Cl–Xe pair (neutral atoms, isolated), lowest-energy electronic state found
functional: scalar-relativistic r2SCAN
energy of the second-lowest electron configuration found relative to the lowest at r = 0.25 Å: 0.27 eV
energy of the second-lowest electron configuration found relative to the lowest at r = 0.3 Å: 0.95 eV
energy of the second-lowest electron configuration found relative to the lowest at r = 0.35 Å: 0.22 eV
energy of the second-lowest electron configuration found relative to the lowest at r = 0.4 Å: 0.50 eV
energy of the second-lowest electron configuration found relative to the lowest at r = 0.45 Å: 0.32 eV
energy of the second-lowest electron configuration found relative to the lowest at r = 0.6 Å: 0.21 eV

an isolated pair of neutral Mn and Cd atoms, lowest electronic state found
functional: scalar-relativistic r2SCAN
energy of the second-lowest electron configuration found relative to the lowest at r = 2.8 Å: 0.58 eV
energy of the second-lowest electron configuration found relative to the lowest at r = 3 Å: 0.79 eV

P–Ni pair (neutral atoms, isolated), lowest-energy electronic state found
functional: scalar-relativistic r2SCAN
energy of the second-lowest electron configuration found relative to the lowest at r = 1.3 Å: 0.23 eV
energy of the second-lowest electron configuration found relative to the lowest at r = 1.4 Å: 0.02 eV
energy of the second-lowest electron configuration found relative to the lowest at r = 1.5 Å: 0.17 eV
energy of the second-lowest electron configuration found relative to the lowest at r = 1.6 Å: 0.24 eV
energy of the second-lowest electron configuration found relative to the lowest at r = 1.8 Å: 0.16 eV

Sr–In pair (neutral atoms, isolated), lowest-energy electronic state found
functional: scalar-relativistic r2SCAN
energy of the second-lowest electron configuration found relative to the lowest at r = 2.4 Å: 0.95 eV
energy of the second-lowest electron configuration found relative to the lowest at r = 2.6 Å: 0.57 eV
energy of the second-lowest electron configuration found relative to the lowest at r = 2.8 Å: 0.23 eV

an isolated pair of neutral Ne and Ca atoms, lowest electronic state found
functional: scalar-relativistic r2SCAN
energy of the second-lowest electron configuration found relative to the lowest at r = 0.35 Å: 0.02 eV
energy of the second-lowest electron configuration found relative to the lowest at r = 0.45 Å: 0.16 eV
energy of the second-lowest electron configuration found relative to the lowest at r = 0.5 Å: 0.22 eV
energy of the second-lowest electron configuration found relative to the lowest at r = 0.7 Å: 0.80 eV
energy of the second-lowest electron configuration found relative to the lowest at r = 0.8 Å: 0.23 eV
energy of the second-lowest electron configuration found relative to the lowest at r = 0.9 Å: 0.45 eV

Hf–Bi pair (neutral atoms, isolated), lowest-energy electronic state found
functional: scalar-relativistic r2SCAN
energy of the second-lowest electron configuration found relative to the lowest at r = 2.2 Å: 0.50 eV
energy of the second-lowest electron configuration found relative to the lowest at r = 2.4 Å: 0.48 eV

Cu–Br pair (neutral atoms, isolated), lowest-energy electronic state found
functional: scalar-relativistic r2SCAN
energy of the second-lowest electron configuration found relative to the lowest at r = 0.3 Å: 0.82 eV
energy of the second-lowest electron configuration found relative to the lowest at r = 0.4 Å: 0.67 eV
energy of the second-lowest electron configuration found relative to the lowest at r = 0.45 Å: 0.24 eV
energy of the second-lowest electron configuration found relative to the lowest at r = 0.5 Å: 0.44 eV
energy of the second-lowest electron configuration found relative to the lowest at r = 0.6 Å: 0.62 eV

Cs–La pair (neutral atoms, isolated), lowest-energy electronic state found
functional: scalar-relativistic r2SCAN
energy of the second-lowest electron configuration found relative to the lowest at r = 1 Å: 0.28 eV
energy of the second-lowest electron configuration found relative to the lowest at r = 1.1 Å: 0.12 eV
energy of the second-lowest electron configuration found relative to the lowest at r = 1.2 Å: 0.18 eV
energy of the second-lowest electron configuration found relative to the lowest at r = 1.3 Å: 0.03 eV
energy of the second-lowest electron configuration found relative to the lowest at r = 1.4 Å: 0.03 eV
energy of the second-lowest electron configuration found relative to the lowest at r = 1.5 Å: 0.46 eV

Cu–Kr pair (neutral atoms, isolated), lowest-energy electronic state found
functional: scalar-relativistic r2SCAN
energy of the second-lowest electron configuration found relative to the lowest at r = 0.25 Å: 0.45 eV
energy of the second-lowest electron configuration found relative to the lowest at r = 0.4 Å: 0.14 eV
energy of the second-lowest electron configuration found relative to the lowest at r = 0.45 Å: 0.95 eV
energy of the second-lowest electron configuration found relative to the lowest at r = 0.5 Å: 0.09 eV
energy of the second-lowest electron configuration found relative to the lowest at r = 0.6 Å: 0.28 eV

an isolated pair of neutral Fe atoms, lowest electronic state found
functional: scalar-relativistic r2SCAN
energy of the second-lowest electron configuration found relative to the lowest at r = 0.25 Å: 0.06 eV
energy of the second-lowest electron configuration found relative to the lowest at r = 0.35 Å: 0.02 eV
energy of the second-lowest electron configuration found relative to the lowest at r = 0.45 Å: 0.94 eV
energy of the second-lowest electron configuration found relative to the lowest at r = 0.5 Å: 0.12 eV
energy of the second-lowest electron configuration found relative to the lowest at r = 0.6 Å: 0.21 eV
energy of the second-lowest electron configuration found relative to the lowest at r = 0.7 Å: 0.62 eV

an isolated pair of neutral Ge and Re atoms, lowest electronic state found
functional: scalar-relativistic r2SCAN
energy of the second-lowest electron configuration found relative to the lowest at r = 1.4 Å: 0.29 eV
energy of the second-lowest electron configuration found relative to the lowest at r = 1.5 Å: 0.13 eV
energy of the second-lowest electron configuration found relative to the lowest at r = 1.6 Å: 0.80 eV

Mo–Te pair (neutral atoms, isolated), lowest-energy electronic state found
functional: scalar-relativistic r2SCAN
energy of the second-lowest electron configuration found relative to the lowest at r = 1.3 Å: 0.43 eV
energy of the second-lowest electron configuration found relative to the lowest at r = 1.4 Å: 0.29 eV
energy of the second-lowest electron configuration found relative to the lowest at r = 1.5 Å: 0.04 eV
energy of the second-lowest electron configuration found relative to the lowest at r = 1.6 Å: 0.31 eV
energy of the second-lowest electron configuration found relative to the lowest at r = 1.8 Å: 0.10 eV
energy of the second-lowest electron configuration found relative to the lowest at r = 2 Å: 0.50 eV

Co–Ta pair (neutral atoms, isolated), lowest-energy electronic state found
functional: scalar-relativistic r2SCAN
energy of the second-lowest electron configuration found relative to the lowest at r = 0.3 Å: 0.17 eV
energy of the second-lowest electron configuration found relative to the lowest at r = 0.4 Å: 0.61 eV
energy of the second-lowest electron configuration found relative to the lowest at r = 0.45 Å: 0.51 eV
energy of the second-lowest electron configuration found relative to the lowest at r = 0.5 Å: 0.61 eV
energy of the second-lowest electron configuration found relative to the lowest at r = 0.7 Å: 0.09 eV
energy of the second-lowest electron configuration found relative to the lowest at r = 0.8 Å: 0.60 eV

In–Ta pair (neutral atoms, isolated), lowest-energy electronic state found
functional: scalar-relativistic r2SCAN
energy of the second-lowest electron configuration found relative to the lowest at r = 0.4 Å: 0.77 eV
energy of the second-lowest electron configuration found relative to the lowest at r = 0.45 Å: 0.13 eV
energy of the second-lowest electron configuration found relative to the lowest at r = 0.5 Å: 0.28 eV
energy of the second-lowest electron configuration found relative to the lowest at r = 0.6 Å: 0.08 eV
energy of the second-lowest electron configuration found relative to the lowest at r = 0.7 Å: 0.77 eV
energy of the second-lowest electron configuration found relative to the lowest at r = 0.8 Å: 0.37 eV

Ge–Ru pair (neutral atoms, isolated), lowest-energy electronic state found
functional: scalar-relativistic r2SCAN
energy of the second-lowest electron configuration found relative to the lowest at r = 0.3 Å: 0.91 eV
energy of the second-lowest electron configuration found relative to the lowest at r = 0.35 Å: 0.18 eV
energy of the second-lowest electron configuration found relative to the lowest at r = 0.4 Å: 0.14 eV
energy of the second-lowest electron configuration found relative to the lowest at r = 0.45 Å: 0.87 eV
energy of the second-lowest electron configuration found relative to the lowest at r = 0.5 Å: 0.18 eV
energy of the second-lowest electron configuration found relative to the lowest at r = 0.8 Å: 0.85 eV

Kr–Cs pair (neutral atoms, isolated), lowest-energy electronic state found
functional: scalar-relativistic r2SCAN
energy of the second-lowest electron configuration found relative to the lowest at r = 1.2 Å: 0.81 eV
energy of the second-lowest electron configuration found relative to the lowest at r = 1.3 Å: 0.78 eV
energy of the second-lowest electron configuration found relative to the lowest at r = 1.4 Å: 0.08 eV
energy of the second-lowest electron configuration found relative to the lowest at r = 1.5 Å: 0.07 eV
energy of the second-lowest electron configuration found relative to the lowest at r = 1.6 Å: 0.60 eV